First-principles data

crystal	space group	case	functional	remark	surface energy γ [J/m²]
(210) CuAu-ordered GaAs₀.₅P₀.₅ surface	-	-	DFT (r2SCAN)	-	0.99
(221) CdGdIn₂ surface	#63	-	DFT (r2SCAN)	-	0.81
(112) tetragonal calcium tungsten oxide surface	-	-	r2SCAN+U	-	0.68
(001) AsIr₂O₆ surface	#12	-	DFT (PBEsol)	-	0.37
LiIn	Fd-3m	(111) surface	DFT (r2SCAN)	-	0.50
(120) BrClTl surface	#42	-	r2SCAN+rVV10	-	0.15
(311) rock-salt europium(II) oxide surface	-	-	r2SCAN+rVV10	-	1.16
(221) BaO₃Ta surface	#221	-	r2SCAN+rVV10	-	1.59
(101) AsOYZn surface	#129	-	DFT (r2SCAN)	-	0.94
(101) chalcopyrite AGS surface	#122	-	DFT (r2SCAN)	-	0.47
(112) CaInRh surface	#62	-	r2SCAN+rVV10	-	1.16
ZnIn2SnP4	I-42m	(211) surface	r2SCAN+rVV10	-	0.96
Cd3ZnSe4	P-43m	(110) surface	r2SCAN+rVV10	-	0.49
AuSi	Pnma	(201) surface	DFT (r2SCAN)	-	0.71
Sc5HfN4	C2/m	(11-2) surface	DFT (r2SCAN)	-	1.36
(101̄3) D019 Ir₃W surface	-	-	r2SCAN+rVV10	-	3.63
FeZn	P4/mmm	(001) surface	DFT (r2SCAN)	-	1.96
nickel tellurite (NiTeO₃)	#62	(100) surface	r2SCAN+U	-	0.58
(111) Cs₃P₂ surface	#15	-	r2SCAN+rVV10	-	0.31
Zr2GaC	P63/mmc	(20-21) surface	DFT (r2SCAN)	-	1.85
(011) Ba₃S₇Sn₂ surface	#14	-	r2SCAN+rVV10	-	0.55
(001) chalcopyrite N₂NaP surface	#122	-	r2SCAN+rVV10	-	2.07
Fe5Ir	Cmmm	(021) surface	DFT (r2SCAN)	-	2.56
(011̄5) ordered Ga₀.₅Al₀.₅Sb surface	#160	-	DFT (r2SCAN)	may be polar	0.78